{"compound": "Mo₃TaN₄", "space_group": "P2/m, No. 10", "system": "+2.25% uniaxial strain along [001], other dimensions held", "method": "revTPSS", "density of states within about 0.2 eV of the Fermi level [states/eV per atom]": 0.506}